First-principles data

## trigonal LiPdAu3C6N6 in P312
vdW-DF2 results
remark: doubtful: it includes the strain energy of another functional's geometry
enthalpy of formation: 0.14 eV/atom